* CoAlO3 (No. 155): r²SCAN+U calculated band gap Eg 2.87 eV
* Mg2VCl6 (P-31m), double counting: following, kelvin: 600: PBEsol+DMFT at 600 K spectral weight on magnetic ions normalised to the total at the poorer edge of the DMFT energy gap, assigned 0 if there is no gap or a broad band sets it 87 %
* LaCeSc2O6 (No. 26): r²SCAN+U D_calc 5.83 g/cc, ΔE vs. competing phases 2 meV atom⁻¹
* filled skutterudite NpFe4P12: r²SCAN net magnetization 0.18 μB/atom [measured: saturation moment per atom = 0.0794 μB (filled skutterudite, single crystal, along [100], 5 K, easy axis, below 1 T)]
* Mg3Fe9Ti4O24 (No. 1): r²SCAN+U net magnetization 0.00 μB/atom
* Fe2Ge (Cmcm): r²SCAN E_f 0.06 eV/atom
* IrSeI (No. 198): optB86b-vdW net magnetization 0.00 μB/atom
* TbPt2B (P6222): GGA-PBE (remark: 4f moments left out) net magnetization 0.00 μB/atom